First-principles data

a shorted capacitor of polar (Pca21) HfO2 (001) between Ti-ended TiN(111) electrodes, 8 cation planes thick, rock-salt TiN strained to fit the film, abrupt single-domain model, polarization counted from cubic fluorite, with 1/2 O added for each outermost cation at its top interface, polarized away from the top interface by TASK on r2SCAN+rVV10 geometries (remark: the same calculation in HSE06 missed its lab check) => electron barrier (interface that the polarization points away from) 1.34 eV, electron barrier (interface that the polarization points toward) 1.70 eV, hole barrier (interface that the polarization points away from) 4.52 eV, hole barrier (interface that the polarization points toward) 4.16 eV